First-principles data

Formula, Symmetry, Case, observed, Theory, Remark, Result
hexagonal diamond Si, P63/mmc, +1% biaxial strain in the (10-10) plane, unstrained Si (Fd-3m): hole mass = 0.56 m_e (averaged mass), DFT-PBE, -, hole effective mass (harmonic mean over directions) 0.257 m₀; ΔE vs. the undeformed cell 2.592 meV atom⁻¹; mean in-plane normal stress in the tension-positive convention 2.013 GPa
alpha-gallium phosphate, -, under biaxial strain of +3.6% in the (0001) plane, -, GLLB-SC, doubtful, hole effective mass (harmonic mean over directions) 5.720 m₀